{"compound": "solid Fe(C5F5)(C5H5) (C5F5 has SMILES Fc1c(F)c(F)[c-](F)c1F)", "system": "molecular crystal, space group P21/m, Z = 2 in the primitive cell", "method": "r²SCAN-D4//rev-vdW-DF2", "remark": "the same calculation in rev-vdW-DF2 missed its lab check on differences between like compounds; melting and decomposition are ignored; this method overstates metal-organics' vapor pressures, on average over tenfold", "log10 of the vapor pressure in Pa at 0 °C": 1.1, "log10 of the vapor pressure in Pa at 25 °C": 2.3, "log10 of the vapor pressure in Pa at 50 °C": 3.2, "log10 of the vapor pressure in Pa at 100 °C": 4.7, "temperature for a sublimation pressure of 1 Torr [K]": 295}
{"compound": "solid Al2(C17H32N3)2(OMe)2(Me)2 (C17H32N3 has SMILES CCN(CC)C(=NC1CCCCC1)[N-]C1CCCCC1)", "system": "molecular crystal, space group C2/c, Z = 2 in the primitive cell", "method": "r²SCAN+rVV10//rev-vdW-DF2", "remark": "the same calculation in rev-vdW-DF2 missed its lab check on differences between like compounds; melting and decomposition are ignored", "log10 of the vapor pressure in Pa at 25 °C": -12.5, "log10 of the vapor pressure in Pa at 200 °C": -0.4, "log10 of the vapor pressure in Pa at 250 °C": 1.6, "log10 of the vapor pressure in Pa at 300 °C": 3.2, "temperature for a sublimation pressure of 1 Torr [K]": 540}
{"compound": "solid Al2(C4H11OSi)2(CH2SiMe3)4 (C4H11OSi has SMILES C[Si](C)(C)C[O-], CH2SiMe3 has SMILES C[Si](C)(C)[CH2-])", "system": "hypothetical molecular crystal built by substitution into the Ga analogue's structure, P-1, 2 f.u. per primitive cell", "method": "r²SCAN-D4//rev-vdW-DF2", "remark": "the same calculation in rev-vdW-DF2 missed its lab check on differences between like compounds; melting and decomposition are ignored; this method overstates metal-organics' vapor pressures, on average over tenfold", "log10 of the vapor pressure in Pa at 25 °C": -4.1, "log10 of the vapor pressure in Pa at 150 °C": 3.2, "log10 of the vapor pressure in Pa at 200 °C": 4.9, "log10 of the vapor pressure in Pa at 250 °C": 6.4, "temperature for a sublimation pressure of 1 Torr [K]": 399}
{"compound": "solid Cu(C5H2F7N2)2 (C5H2F7N2 has SMILES N=C(C(F)=C([NH-])C(F)(F)F)C(F)(F)F)", "system": "molecular crystal, space group P21/c, Z = 4 in the primitive cell", "method": "r²SCAN-D4//rev-vdW-DF2", "remark": "the same calculation in rev-vdW-DF2 missed its lab check on differences between like compounds; melting and decomposition are ignored; this method overstates metal-organics' vapor pressures, on average over tenfold", "log10 of the vapor pressure in Pa at 25 °C": -3.3, "log10 of the vapor pressure in Pa at 50 °C": -1.7, "log10 of the vapor pressure in Pa at 100 °C": 0.8, "log10 of the vapor pressure in Pa at 150 °C": 2.7, "temperature for a sublimation pressure of 1 Torr [K]": 406}
{"compound": "solid Ca(C14H23)2(thf) (C14H23 has SMILES CC(C)c1cc(C(C)C)c(C(C)C)[cH-]1)", "system": "molecular crystal, space group C2/c, 2 formula units per primitive cell, hypothetical packing copied from the Sr analogue", "method": "r²SCAN+rVV10//rev-vdW-DF2", "remark": "the same calculation in rev-vdW-DF2 missed its lab check on differences between like compounds; melting and decomposition are ignored", "log10 of the vapor pressure in Pa at 25 °C": -11.7, "log10 of the vapor pressure in Pa at 200 °C": -0.4, "log10 of the vapor pressure in Pa at 250 °C": 1.4, "log10 of the vapor pressure in Pa at 300 °C": 2.9, "temperature for a sublimation pressure of 1 Torr [K]": 545}
{"compound": "solid Mo(C4H6F3O)4O (C4H6F3O has SMILES CC(C)([O-])C(F)(F)F)", "system": "molecular crystal, space group P-1, hypothetical packing copied from the W analogue", "method": "PBE0-D4//rev-vdW-DF2", "remark": "the same calculation in rev-vdW-DF2 missed its lab check on differences between like compounds; melting and decomposition are ignored; this method overstates metal-organics' vapor pressures, on average over tenfold; a very soft mode may overstate the entropy and pressure", "log10 of the vapor pressure in Pa at 25 °C": 0.9}
{"compound": "solid Fe(C5H4I)(C5H5) (C5H4I has SMILES Ic1cc[cH-]c1)", "system": "molecular crystal, space group Pc, 4 formula units per primitive cell", "method": "r²SCAN-D4//rev-vdW-DF2", "remark": "the same calculation in rev-vdW-DF2 missed its lab check on differences between like compounds; melting and decomposition are ignored; this method overstates metal-organics' vapor pressures, on average over tenfold", "log10 of the vapor pressure in Pa at 25 °C": 1.8, "log10 of the vapor pressure in Pa at 75 °C": 3.7, "log10 of the vapor pressure in Pa at 125 °C": 5.2, "temperature for a sublimation pressure of 1 Torr [K]": 305}
{"compound": "solid form of Ti(C12H23P)2Cl4 containing the C12H23P moiety (SMILES C1CCC(PC2CCCCC2)CC1)", "system": "molecular crystal, space group P21/c, Z = 2 in the primitive cell", "method": "rev-vdW-DF2", "remark": "this method missed its lab check on differences between like compounds; melting and decomposition are ignored; this method overstates metal-organics' vapor pressures, on average over tenfold; this functional's sublimation energies depend on the pseudopotentials", "log10 of the vapor pressure in Pa at 25 °C": -16.1, "log10 of the vapor pressure in Pa at 275 °C": 0.5, "log10 of the vapor pressure in Pa at 325 °C": 2.2, "log10 of the vapor pressure in Pa at 375 °C": 3.5, "temperature for a sublimation pressure of 1 Torr [K]": 597}